First-principles data

tetragonal VW5Al2 (P-4m2); r2SCAN; mean ε2 over 800–2500 nm (interband only, no Drude term): 45
tetragonal La2PdCuAs2O2 (P-4m2); r2SCAN; DOS at E_F: 0.36 per eV per atom